First-principles data

* lutetium tellurate [P2/c]: DD-r²SCANH with spin-orbit coupling difference between the lowest direct and fundamental band gaps (E_dir − Eg) in DD-r2SCANH 0.04 eV
* calcium yttrium telluride Ca₃Y₂Te₆ [R3̄m]: DD-r²SCANH with spin-orbit coupling difference between the lowest direct and fundamental band gaps (E_dir − Eg) in DD-r2SCANH 0.70 eV
* CaMg2N2 [P-3m1]: DD-r²SCANH difference between the lowest direct and fundamental band gaps (E_dir − Eg) in DD-r2SCANH 0.00 eV
* TaI₂Cl₂ [Immm]: DD-r²SCANH with spin-orbit coupling difference between the lowest direct and fundamental band gaps (E_dir − Eg) in DD-r2SCANH 0.00 eV
* silver perrhenate [I4₁/amd]: DD-r²SCANH with spin-orbit coupling difference between the lowest direct and fundamental band gaps (E_dir − Eg) in DD-r2SCANH 0.06 eV
* Cs₂AsF₅ [I4mm]: DD-r²SCANH with spin-orbit coupling difference between the lowest direct and fundamental band gaps (E_dir − Eg) in DD-r2SCANH 0.03 eV
* magnesium cyanamide [R3̄m]: DD-r²SCANH difference between the lowest direct and fundamental band gaps (E_dir − Eg) in DD-r2SCANH 0.59 eV
* stephanite (Ag₅SbS₄): DD-r²SCANH with spin-orbit coupling difference between the lowest direct and fundamental band gaps (E_dir − Eg) in DD-r2SCANH 0.01 eV
* YLF [I4₁/a]: DD-r²SCANH with spin-orbit coupling difference between the lowest direct and fundamental band gaps (E_dir − Eg) in DD-r2SCANH 0.00 eV
* SrHg(CO3)2 [P21/c]: DD-r²SCANH with spin-orbit coupling difference between the lowest direct and fundamental band gaps (E_dir − Eg) in DD-r2SCANH 0.14 eV
* Li4AgI5 [I-4]: DD-r²SCANH with spin-orbit coupling difference between the lowest direct and fundamental band gaps (E_dir − Eg) in DD-r2SCANH 0.00 eV
* CsScP₂O₇ [P312]: DD-r²SCANH with spin-orbit coupling difference between the lowest direct and fundamental band gaps (E_dir − Eg) in DD-r2SCANH 0.04 eV